Calculated properties

Formula; Space group; Case; Method; Remark; Result
CaAg3In; I4mm; -; PET-OMAD-S (machine-learned potential); -; lowest optical phonon at the zone centre (negative if imaginary) 78.91 cm⁻¹
Cd2HgS2Se(100) surface; Cmc2_1; 6.3 Å film; PBEsol; -; calculated band gap 1.52 eV
Pd4Au; Immm; neutral palladium antisite on the gold site (PdAu), 35-atom cell; MS0; -; density of states within about 0.4 eV of the Fermi level 1.485 states/eV per atom
Ba3Sc2Cu2O5S2; I4/mmm; cadmium on the copper site (CdCu), 1 in 4; optB86b-vdW; doubtful: the moment doesn't fit the electron count, so bands are partly filled on this k-mesh; "net spin moment of the cell 0.750 μB; largest spin moment on one atom 0.130 μB"
tetradymite-type Bi2Se2Te; -; sodium on the bismuth site (NaBi), 1 in 14; r2SCAN; doubtful: it includes the strain energy of another functional's geometry; substitution energy 0.11 eV
Ba2Au3Ge; Pmm2; neutral germanium antisite on the gold site (GeAu) (next to 1 Au and 2 Ge), 24-atom cell, from the pure elements; PBEsol; -; formation energy 0.16 eV
Ni3Sn-type UPt3(0001) surface; -; 7.4 Å film; PBEsol; -; "mean distance to the nearest neighbour 2.818 Å; distance between the film's outermost nuclei 4.869 Å; shortest distance between two atoms 2.804 Å"
Co3NiIn12; Amm2; -; r2SCAN; -; energy of mixing from CoIn3 and NiIn3 in the P42/mnm structure 0.698 meV/atom
Ag3Sn(0001) surface; P6_3/mmc; 9.5 Å film; v2-sregTM; -; work function 4.39 eV
Cu9Zn2Ge; P4/mmm; neutral zinc antisite on the germanium site (ZnGe), 48-atom cell, from the pure elements; MS-B86bl; doubtful: it includes the strain energy of another functional's geometry; formation energy -0.10 eV
RuTlOCl4; C2/m; -; LDA; -; density of states within about 0.2 eV of the Fermi level 0.377 states/eV per atom
Al3GaNPAs2; Cm; -; HSE06; -; formation energy -0.63 eV per atom
CdBiAsO5; P-1; -; MACE-MPA-0 (machine-learned potential); -; formation energy -1.46 eV per atom
ordered Ta0.25Nb0.75Al3; P2/m; -; BEEF-vdW; -; density of states within about 0.4 eV of the Fermi level 0.176 states/eV per atom
Sc3RhCo2Ge3(010) surface; Amm2; 22.1 Å film; PBEsol; -; surface energy 2.18 J/m²
Rh2AgZn3(010) surface; Cmmm; 6.3 Å film; vdW-DF3-opt1; -; work function 5.05 eV